Simulation summary

- W/o-Hf0.5Zr0.5O2/W stack in short circuit ((001)-oriented Pca2_1 film, (110)-oriented metal), 8 cation planes thick, ordered alloy, bcc W strained to fit the film, abrupt single-domain model, polarization counted from cubic fluorite, with 1/2 O added and 1/2 H added for each outermost cation at its top interface, polarized toward the top interface: TASK on r2SCAN+rVV10 geometries (remark: not checked against measurements) n-type Schottky barrier shift at the top interface with respect to the stoichiometric case -0.39 eV
- amorphous indium gallium oxide with an atomic In:Ga ratio of 1:5, Ga atom (bonded to 5 O; 3.95 Å from the defect) at an O vacancy holding one H (charge +1; as H on metal; the missing O was bonded to 1 In and 2 Ga; nearest metals Ga at 1.6 Å, In at 2.3 Å, Ga at 2.7 Å, Ga at 2.9 Å and Ga at 3.2 Å): HSE06 on r2SCAN geometries (remark: such values missed their lab check; a learned potential made the glass; includes a lasting rearrangement of the glass; the sign means little, as η is near 1) ⁷¹Ga quadrupolar coupling constant C_Q -7.7 MHz
- hydroxylated monoclinic HfO2(-111), with 2.3 terminal OH, 2.3 bridging OH and 2.3 H2O per nm², N atom (in C6H18N3Zr; bonded to 2 C and Zr, and to Hf of the surface) of the adsorbed product of the step O-H* + Zr(NMe2)4 → O-Zr(NMe2)3* + HNMe2, coverage 0.76 per nm²: PBEsol ΔSCF on r2SCAN+rVV10 geometries (remark: not checked against measurements; the product may have lower forms) N 1s binding energy shift with respect to N bound to 2 C and one Zr in gas-phase TDMAZr 0.20 eV
- SiO2 film on the Si(001) substrate in model 3, Si atom (bonded to 1 H at 1.69 Å and 4 Si at 2.34 to 2.49 Å; bonded to the added H; 7.8 Å into the Si from the other interface) at interstitial H (charge -1; 8.9 Å into the Si from the interface) in a stack: PBEsol ΔSCF on HSE06 geometries (remark: atoms' shifts narrowly missed their lab check; one small model of the interface; the frozen core made Si's shifts 12% too large in test molecules) Si 2p CLS vs. the average BE inside defect-free Si -0.42 eV, ΔE_init(Si 2p) relative to the mean binding energy inside the defect-free Si -0.44 eV, final-state component of the Si 2p CLS (vs. defect-free Si interior average) 0.02 eV
- reaction Rh(CH2CHCH2)(CO)2* → Rh(CO)2* + CH2CHCH2* on Si-terminated MnP-type RhSi(011) (axes b < a < c) precovered with 12.6 H per nm², cell cross-section 1.58 nm^2: harmonic transition-state theory on optB88-vdW//rev-vdW-DF2 (remark: the same calculation in rev-vdW-DF2 missed its lab check on clean surfaces' barriers; the layer rearranges into a higher form than its reference, and a lower one may exist; the surface itself rearranges; only an estimate, as no saddle converged; may be too fast, as any rise to the separated fragments isn't counted) log₁₀ of the forward rate constant k_f (s⁻¹) at 200 °C 10.0, log₁₀ of the forward rate constant k_f (s⁻¹) at 300 °C 10.7, log₁₀ of the forward rate constant k_f (s⁻¹) at 400 °C 11.3
- Al(CH3)2Cl/θ-CuAl2(001) (Al termination, I precoverage 6.8 nm⁻²), cell cross-section 1.46 nm^2: r2SCAN+rVV10//rev-vdW-DF2 (remark: the same calculation in rev-vdW-DF2 missed its lab check on clean surfaces) binding energy to the surface (negative if bound) -0.65 eV
- bare ZnO(10-10) in the wurtzite structure, ordered monolayer of the carboxylic acid C12H24O3 (R-COOH → RCOO* + H*, R = 11-hydroxyundecyl, H* on a surface anion), 3-molecule cell, 4.47 molecules/nm²: r2SCAN+rVV10 on rev-vdW-DF2 geometries (remark: not checked against measurements) reaction energy per molecule relative to the uncoated surface and gas-phase molecules (negative = favorable) -3.08 eV
- rearrangement of adsorbed Ta(NH3)F5 to adsorbed Ta(NH2)(HF)F4 on the N-terminated (10-11) surface of ε-TaN: harmonic transition-state theory on rev-vdW-DF2 (remark: this method missed its lab check on barriers; the barrier may be far too high, as the path may not begin at the reactant's lowest pose; only an estimate, as no saddle converged) log10(k_−1/s⁻¹), reverse step, T = 300 °C 0.0
- ZnTe (F-43m) with 6.25% of the Te atoms replaced by As (1.1×10²¹ cm⁻³), ordered doping with neutral centers, lattice parameters constrained to undoped r2SCAN+rVV10 values, excluding spin-orbit coupling: TASK on r2SCAN geometries (remark: the same calculation in HSE06 missed its lab check) increase in the optical absorption threshold energy 0.338 eV, hole optical effective mass 0.541 m₀, plasma energy E_p without background dielectric screening 1.68 eV
- solid Zr(C6H10NO)2(NEt2)2 (C6H10NO has SMILES CN=C(C)C=C(C)[O-]), molecular crystal in the C2/c structure, primitive cell of 2 formula units: PBE0-D4//rev-vdW-DF2 (remark: the same calculation in rev-vdW-DF2 missed its lab check on differences between like compounds) ΔH_sub(298 K) 107.9 kJ/mol
- cubic RuTi (Pm-3m), germanium diffusion by exchange with a vacancy, occupying the Ru lattice site, associated with a missing Ru atom: RPBE on r2SCAN geometries (remark: not checked against measurements; an upper bound; activation energies built on it missed their lab check) barrier to long-range 3D migration 3.99 eV, energy of the highest solute–vacancy exchange transition state above the lowest-energy solute–vacancy pair 2.90 eV
- α-cristobalite SiO2(101) with 4.9 single silanols per nm², C atom (in C2H3Cl2HfO2; bonded to 3 H and C) of the adsorbed product of the step O-HfCl3* + AcOH → O-HfCl2(OAc)* + HCl (earlier: HfCl4 binds at O-H and loses Cl as HCl), coverage 0.61 per nm²: r2SCAN ΔSCF on r2SCAN+rVV10 geometries (remark: not checked against measurements; the product may have lower forms) C 1s XPS chemical shift referenced to the C atom bonded to C and 3 H in the free AcOH molecule -0.26 eV, initial-state C 1s binding energy shift with respect to C bound to 3 H and another C in gaseous AcOH 0.54 eV, relaxation contribution to the C 1s chemical shift, referenced to carbon bonded to 3 H and one C in the free AcOH molecule -0.80 eV
- (2×1)-reconstructed Ge(100) surface with each dimer atom capped by a single H, etch step (*Ge)2GeI2 → the surface without it + GeI2(g) (GeI2 leaving; once the site has reacted with 1 HI), supercell cross-section 1.28 nm²: r2SCAN+rVV10 (remark: the saddle may be that of another motion) Ge-Ge distance at the transition state (a bond that the reaction breaks, shorter of two) 3.46 Å, Ge-Ge distance at the transition state (a bond that the reaction breaks, longer of two) 5.10 Å
- amorphous In-Ga-Zn-O (In:Ga:Zn = 1:4:1), Ga atom (bonded to 4 O; 3.56 Å from the defect) at an O vacancy with one H 2.5 Å away (charge +1; as H on metal; the missing O was bonded to 3 Ga; the metals nearest to the vacant site are Ga at 1.8 Å, Ga at 2.2 Å, Ga at 2.3 Å, Zn at 2.8 Å and Ga at 3.1 Å): HSE06 on r2SCAN geometries (remark: such values missed their lab check; a learned potential made the glass; the sign means little, as η is near 1) ⁷¹Ga quadrupolar coupling constant C_Q -14.9 MHz
- antipolar o-ZrO2 (001) film (Pbca, freestanding, 6 cation layers thick), indexing cell 10.1 Å × 5.3 Å × 5.1 Å, O-to-NH substitution density of 2 per 53 Å² per side: r2SCAN+rVV10 (remark: not checked against measurements) mean interplanar spacing of cation planes 1 and 2 over both film surfaces, indexed from each surface inwards 2.488 angstrom, mean interplanar spacing of cation planes 2 and 3 over both film surfaces, indexed from each surface inwards 2.550 angstrom, mean interplanar spacing of cation planes 3 and 4 over both film surfaces, indexed from each surface inwards 2.547 angstrom
- zinc-blende Si0.5Ge0.5, interstitial cobalt, an ordered alloy, charge +1, spin 1, about Td symmetry, nucleus: Ge with 4 Si at 2.40 to 2.44 Å and 1 Co at 2.81 Å, 2.81 Å from the atom with the most spin, mean of 6 alike: hybrid DFT (HSE06) (remark: the isotropic part lacks core polarization) ⁷³Ge A-tensor principal component with the smallest absolute value -3.98 MHz, germanium-73 hyperfine tensor eigenvalue with the middle absolute value -4.46 MHz, ⁷³Ge A-tensor eigenvalue of largest magnitude -4.70 MHz
- S(ads) on the Ru (10-10) facet, S at 1.4 at./nm², strongest binding site: BEEF-vdW on rescaled rev-vdW-DF2 geometries (remark: the same calculation in rev-vdW-DF2 missed its lab check on pure metals) ΔE_S = E(S*) − E(*) − [E(H2S, gas) − E(H2, gas)] -2.55 eV
- CuAu-I ordered In0.5Ga0.5As (P-4m2), molybdenum at the gallium position, ordered alloy, lowest-energy configuration for each charge state: hybrid DFT (HSE06) (remark: not checked against measurements) formation energy change ΔE_form at the VBM for defect charge +1 and a -1.5% hydrostatic change in cell volume 26 meV, formation energy change ΔE_form at the VBM for defect charge +1 and a +1.5% hydrostatic change in cell volume -24 meV, formation energy at -2% (001) biaxial strain relative to the unstrained crystal, charge state +1, Fermi level at the valence band maximum 120 meV, formation energy at +2% (001) biaxial strain relative to the unstrained crystal, charge state +1, Fermi level at the valence band maximum -78 meV, strain-induced shift in formation energy, uniaxial stress along tetragonal [100], -1% strain, q = +1, E_F = E_VBM 67 meV, strain-induced shift in formation energy, uniaxial stress along tetragonal [100], +1% strain, q = +1, E_F = E_VBM 6 meV
- cubic indium(III) oxide, silicon–oxygen defect pair (Si_In–O_i), charge +2, C1 symmetry, local vibrational mode: the 3rd highest of 5: DFT (r2SCAN) (remark: its lab check passed, but had no case like this) ω_harm 690 cm^-1, harmonic frequency ω with the defect oxygen atom labeled as ¹⁸O instead of ¹⁶O 688 cm^-1, ω_harm (defect ²⁸Si → ³⁰Si) 686 cm^-1
- cubic tungsten (W) (Im-3m), step kink (step edge ∥ [-111]) on the (211) surface, 9-fold coordinated W site (neighbors within 3.28 Å) on vicinal (15 5 8) with 10.7 Å wide terraces and a kink–kink distance of 8.2 Å, no reconstruction: DFT-PBEsol displacement u_⊥ from the bulk lattice site (normal to the vicinal plane, positive outwards) -0.13 angstrom, average change from bulk in the lengths of bonds to neighboring atoms -1.9 %, centre of the occupied d band (ε_d − E_F) -2.28 eV
- rearranged form of amorphous Al2O3 with F, recoil ejection of O from the surface, kick along the outward normal to the O atom, which has 2 O-Al bonds to the surface and lies 2.28 Å below the highest atom, 1.11 nm² cell at 0 K, one trajectory after a recoil of 10.96 eV: r2SCAN molecular dynamics (remark: a learned potential made the glass) increase in potential energy at t = 4.78 fs 1.42 eV, increase in potential energy at t = 10.21 fs 4.37 eV, increase in potential energy at t = 15.92 fs 6.66 eV, increase in potential energy at t = 25.48 fs 8.29 eV, increase in potential energy at t = 38.09 fs 9.28 eV, increase in potential energy at t = 57.62 fs 9.87 eV
- the reaction PF3* → PF2* + F* on Al-terminated NiAl(100): harmonic transition-state theory on r2SCAN+rVV10//rev-vdW-DF2 (remark: the same calculation in rev-vdW-DF2 missed its lab check on barriers; further bonds break past the saddle) log₁₀ of the forward rate constant k_f (s⁻¹) at 200 °C 12.1, log₁₀ of the forward rate constant k_f (s⁻¹) at 300 °C 12.3, log₁₀ of the forward rate constant k_f (s⁻¹) at 400 °C 12.4, log10 of the reaction probability per gas-surface collision at 300 °C 0.0
- amorphous InGaZnO4 generated with a cooling rate of 3 K/ps, O atom (bonded to 1 In and 2 Zn; 3.54 Å from the defect) at an O vacancy holding one H (charge -1; as H on metal; the missing O was bonded to 3 Ga; nearest metals Ga at 1.7 Å, Ga at 2.0 Å, Ga at 2.2 Å, Ga at 3.0 Å and Zn at 3.3 Å): HSE06 on r2SCAN geometries (remark: such values missed their lab check; a learned potential made the glass; metals trap two of the electrons, and in HSE06 such forms are almost never as stable as charge +1) ¹⁷O quadrupole coupling C_Q (eQV_zz/h) 4.45 MHz
- hydrogen transfer from cyclo[C(CH3)CH2CH2CH2CH2]* to the Al-terminated D0_23-ZrAl3(110) surface, giving cyclo[C(CH3)CH2CH2CH2CH]* + H*: harmonic transition-state theory on r2SCAN+rVV10//rev-vdW-DF2 (remark: the same calculation in rev-vdW-DF2 missed its lab check on barriers) log₁₀ of the forward rate constant k_f (s⁻¹) at 200 °C 3.1, log₁₀ of the forward rate constant k_f (s⁻¹) at 300 °C 4.8, log₁₀ of the forward rate constant k_f (s⁻¹) at 400 °C 6.1, log10 of the site-normalized backward rate constant in s⁻¹ at unit coverages, 300 °C 4.9